When Hf on Cd's site in wurtzite CdSe [P63mc] (in the growth that favours it most, with chemical potentials relative to the elements of -1.73 eV for Hf and 0 eV for Cd) is calculated with r2SCAN+rVV10 with HSE06 band edges (remark: not checked against measurements), the defect formation energy ΔH_D,q (q = +2, E_F = E_V) is -1.23 eV and the formation energy with the Fermi level at midgap is 0.36 eV.
When P at an interstitial site (P_{i}) in HfO4Zr [P21, No. 4] (ordered alloy, at the chemical-potential limit that minimizes the defect formation energy, μ_P = 0 eV referenced to the element) is calculated with r2SCAN with HSE06 band edges (remark: a lower state may be missing; the guest may have taken a host atom's site; not checked against measurements), the defect formation energy ΔH_D,q (q = -3, E_F = E_V) is 17.52 eV.
When Bi on Ge's site in diamond-cubic Ge [Fd-3m] (in the growth that favours it most, with chemical potentials relative to the elements of 0 eV for Bi and 0 eV for Ge) is calculated with r2SCAN with HSE06 band edges + a hydrogenic model with r2SCAN's band mass (remark: an unsure finite-size correction; not checked against measurements), the defect formation energy ΔH_D,q (q = 0, E_F = E_V) is 1.65 eV.
We ran r2SCAN with HSE06 band edges on W at an interstitial site (W_{i}) in wurtzite GaN (best-case growth conditions for incorporation, μ_W = 0 eV with the elemental standard state as zero) (remark: a lower state may be missing; an unsure finite-size correction; not checked against measurements) and found that its defect formation energy ΔH_D,q (q = +6, E_F = E_V) is 2.95 eV, its defect formation energy ΔH_D,q (q = +5, E_F = E_V) is 2.22 eV, its defect formation energy ΔH_D,q (q = +4, E_F = E_V) is 2.52 eV and its defect formation energy ΔH_D,q (q = +3, E_F = E_V) is 3.74 eV.
When a Si atom occupying an In lattice site (SiIn) in zinc blende InP [F-43m, No. 216] (dopant-favourable growth limit, (Δμ_Si, Δμ_In) = (0, -0.36) eV with respect to the elements) is calculated with r2SCAN+rVV10 with HSE06 band edges + a hydrogenic model with r2SCAN's band mass (remark: not checked against measurements), the defect formation energy ΔH_D,q (q = 0, E_F = E_V) is 0.83 eV.
We ran r2SCAN with HSE06 band edges on As at an interstitial site (As_{i}) in rock salt MgO (best-case growth conditions for incorporation, μ_As = 0 eV with the elemental standard state as zero) (remark: a lower state may be missing; an unsure finite-size correction; the guest may have taken a host atom's site; not checked against measurements) and found that its defect formation energy ΔH_D,q (q = +5, E_F = E_V) is 1.33 eV.
We ran r2SCAN with HSE06 band edges on a P atom occupying an In lattice site (PIn) in wurtzite InN [P63mc, No. 186] (Δμ_P = -1.29 eV, Δμ_In = 0 eV, relative to the elemental phases) (remark: an unsure finite-size correction; not checked against measurements) and found that its defect formation energy ΔH_D,q (q = +2, E_F = E_V) is -2.17 eV and its formation energy with the Fermi level at midgap is -1.49 eV.
When a Sr atom occupying a C lattice site (SrC) in 4H-CSi [P63mc, No. 186] (site 2a, first shell 4 × Si at 1.89 Å on average, in the dopant's best-case growth limit, with Sr at -0.88 eV and C at -0.41 eV versus their elemental reference phases) is calculated with r2SCAN with HSE06 band edges (remark: not converged with the cell's size; not checked against measurements), the defect formation energy ΔH_D,q (q = 0, E_F = E_V) is 13.05 eV, the defect formation energy ΔH_D,q (q = -1, E_F = E_V) is 15.68 eV and the defect formation energy ΔH_D,q (q = -2, E_F = E_V) is 19.20 eV.
We ran r2SCAN+rVV10 with HSE06 band edges on a Fe atom occupying a Mo lattice site (FeMo) in 3R-MoS2 (dopant-favourable growth limit, (Δμ_Fe, Δμ_Mo) = (-0.44, -1.71) eV with respect to the elements) (remark: not checked against measurements) and found that its defect formation energy ΔH_D,q (q = +1, E_F = E_V) is 2.07 eV, its defect formation energy ΔH_D,q (q = 0, E_F = E_V) is 2.29 eV, its defect formation energy ΔH_D,q (q = -1, E_F = E_V) is 2.96 eV, its defect formation energy ΔH_D,q (q = -2, E_F = E_V) is 4.11 eV and its formation energy with the Fermi level at midgap is 2.24 eV.
When a Cd atom occupying a W lattice site (CdW) in 2H-Se2W (dopant-favourable growth limit, (Δμ_Cd, Δμ_W) = (-1.45, -1.83) eV with respect to the elements) is calculated with r2SCAN+rVV10 with HSE06 band edges (remark: not checked against measurements), the defect formation energy ΔH_D,q (q = +1, E_F = E_V) is 4.00 eV, the defect formation energy ΔH_D,q (q = 0, E_F = E_V) is 4.13 eV, the defect formation energy ΔH_D,q (q = -1, E_F = E_V) is 4.58 eV, the defect formation energy ΔH_D,q (q = -2, E_F = E_V) is 5.74 eV, the defect formation energy ΔH_D,q (q = -3, E_F = E_V) is 7.32 eV and the formation energy with the Fermi level at midgap is 3.83 eV.
We ran r2SCAN with HSE06 band edges on Pd at an interstitial site (Pd_{i}) in hexagonal La2O3 (best-case growth conditions for incorporation, μ_Pd = 0 eV with the elemental standard state as zero) (remark: a lower state may be missing; not checked against measurements) and found that its defect formation energy ΔH_D,q (q = +3, E_F = E_V) is -2.48 eV, its defect formation energy ΔH_D,q (q = +2, E_F = E_V) is -1.28 eV, its defect formation energy ΔH_D,q (q = +1, E_F = E_V) is 0.86 eV, its defect formation energy ΔH_D,q (q = 0, E_F = E_V) is 3.54 eV and its formation energy with the Fermi level at midgap is 3.51 eV.
When an As atom occupying an In lattice site (AsIn) in Al7InN8 [Cm, No. 8] (ordered alloy, As and In chemical potentials of -0.78 and 0 eV, respectively, referenced to the pure elements) is calculated with r2SCAN with HSE06 band edges (remark: not checked against measurements), the defect formation energy ΔH_D,q (q = +2, E_F = E_V) is -2.86 eV, the defect formation energy ΔH_D,q (q = +1, E_F = E_V) is 0.56 eV, the defect formation energy ΔH_D,q (q = 0, E_F = E_V) is 3.65 eV and the formation energy with the Fermi level at midgap is 1.67 eV.
When a Pt atom occupying a Zr lattice site (PtZr) in polar orthorhombic O2Zr (dopant-favourable growth limit, (Δμ_Pt, Δμ_Zr) = (0, -8.99) eV with respect to the elements) is calculated with r2SCAN with HSE06 band edges (remark: not checked against measurements), the defect formation energy ΔH_D,q (q = +2, E_F = E_V) is -0.38 eV, the defect formation energy ΔH_D,q (q = +1, E_F = E_V) is 0.28 eV, the defect formation energy ΔH_D,q (q = 0, E_F = E_V) is 1.50 eV, the defect formation energy ΔH_D,q (q = -1, E_F = E_V) is 4.35 eV, the defect formation energy ΔH_D,q (q = -2, E_F = E_V) is 7.40 eV and the defect formation energy ΔH_D,q (q = -3, E_F = E_V) is 11.86 eV.
We ran r2SCAN with HSE06 band edges on a Si atom occupying a Pb lattice site (SiPb) in tetragonal perovskite O3PbTi (dopant-favourable growth limit, (Δμ_Si, Δμ_Pb) = (-3.77, 0) eV with respect to the elements) (remark: a lower state may be missing; not checked against measurements) and found that its defect formation energy ΔH_D,q (q = +1, E_F = E_V) is 1.60 eV and its defect formation energy ΔH_D,q (q = 0, E_F = E_V) is 4.34 eV.
When an As atom occupying a Si lattice site (AsSi) in GeSi3 [P-4m2, No. 115] (ordered alloy, Wyckoff position 2g with 2 Si and 2 Ge neighbors at an average distance of 2.38 Å, most favorable growth conditions for this defect, Δμ_As = -0.24 eV, Δμ_Si = 0 eV) is calculated with r2SCAN with HSE06 band edges + a hydrogenic model with r2SCAN's band mass (remark: not checked against measurements), the defect formation energy ΔH_D,q (q = 0, E_F = E_V) is 0.80 eV.
We ran r2SCAN with HSE06 band edges on Pd on Al's site in zinc-blende AlAs [F-43m] (in the growth that favours it most, with chemical potentials relative to the elements of -0.75 eV for Pd and -1.11 eV for Al) (remark: an unsure finite-size correction; not checked against measurements) and found that its defect formation energy ΔH_D,q (q = -3, E_F = E_V) is 7.81 eV.